Within r2SCAN on HSE06 geometries, the Oᵢ-Ti_{Zr} complex in monoclinic ZrO₂ (charge +1, spin 1/2, about C1 symmetry, nucleus: O with 1 O at 1.35 Å, 1 Ti at 2.11 Å and 2 Zr at 2.37 to 2.42 Å, 1.35 Å from the atom with the most spin) is found to have a ¹⁷O quadrupole coupling constant of -14.7 MHz and a net spin within the atom's Voronoi cell of 0.234 electrons.